At the LDA level, neutral antisite Ga on the As sublattice (Ga(As)) (next to 2 Al and 2 Ga) in Al3Ga4As7 in R3, No. 146 (56-atom cell, from the pure elements) (remark: doubtful: it includes the strain energy of another functional's geometry) shows an energy of formation of 2.5 eV.
At the MACE-MPA-0 (machine-learned potential) level, the neutral Se vacancy (V(Se)) in Pb3MgS3Se in R3m, No. 160 (32-atom cell, from the pure elements) shows an energy of formation of 1.8 eV.
At the optB88-vdW level, the neutral Co vacancy (V(Co)) (site 1 of 2) in NiCo6Ir in P-6m2, No. 187 (24-atom cell, from the pure elements) (remark: doubtful: it includes the strain energy of another functional's geometry) shows an energy of formation of 1.8 eV.
According to GGA-PBEsol, the neutral As vacancy (V(As)) (site 3 of 3) in In6PAs5 in R3, No. 146 (48-atom cell, from the pure elements) (remark: doubtful) has an energy of formation of 2.5 eV.
According to r²SCAN, a neutral Ge-on-Ni antisite (site 4 of 5) in VNi14Ge in P4/mmm (32-atom cell, from the pure elements) (remark: doubtful) has an energy of formation of 0.3 eV.
According to GGA-PBEsol, the neutral La vacancy (V(La)) (16-fold site) in Ga2Ru3La5 in I213, No. 199 (40-atom cell, from the pure elements) (remark: doubtful) has an energy of formation of 2.9 eV.
At the PET-OMat-S (machine-learned potential) level, the neutral Ta vacancy (V(Ta)) in TiNb4TaC3 in Cm, No. 8 (36-atom cell, from the pure elements) shows an energy of formation of 4.4 eV.
At the GGA-PBEsol level, neutral antisite Ti on the vanadium sublattice (Ti(V)) (site 2 of 2) in V2TaTiO6 in R3, No. 146 (40-atom cell, from the pure elements) shows an energy of formation of -1.5 eV.
At the r²SCAN level, neutral antisite P on the Al sublattice (P(Al)) (site 2 of 6) in Al3NP2 in P3m1, No. 156 (36-atom cell, from the pure elements) shows an energy of formation of 2.5 eV.
At the GGA-PBEsol level, neutral antisite Se on the Te sublattice (Se(Te)) in ordered Sn0.5Ge0.5Se0.5Te0.5 in Pm, No. 6 (32-atom cell, from the pure elements) shows an energy of formation of -0.2 eV.
At the MACE-MPA-0+D3(BJ) (machine-learned potential) level, a neutral Zn vacancy (6-fold site) in MgZn3Sn2O8 in C2/m (28-atom cell, from the pure elements) shows an energy of formation of 5.2 eV.
At the r²SCAN level, the neutral Sr vacancy (V(Sr)) (next to 12 Rh and 6 Zn) in Zn5Rh5Sr2 in Pmmm, No. 47 (24-atom cell, from the pure elements) shows an energy of formation of 3.6 eV.
At the r²SCAN level, a neutral H interstitial defect (H(i)) in Zn3K2O4 in C2/c, No. 15 (36-atom cell, from the pure elements) shows an energy of formation of 1.4 eV.
At the HSE level, neutral antisite Ti on the Hf sublattice (Ti(Hf)) in ordered Hf0.5Ti0.5Rh3 in P4/mmm, No. 123 (32-atom cell, from the pure elements) (remark: doubtful: it includes the strain energy of another functional's geometry) shows an energy of formation of 0.6 eV.
At the r²SCAN level, the neutral S vacancy (V(S)) (next to 2 Al and 1 Ga) in a sheet of AlGaS3 (20-atom cell, from the pure elements) shows an energy of formation of 2.8 eV.
At the GGA-PBEsol level, neutral antisite Mn on the Ge sublattice (Mn(Ge)) in MnPt7Ge2Bi2 in I4/mmm, No. 139 (24-atom cell, from the pure elements) shows an energy of formation of 2.3 eV.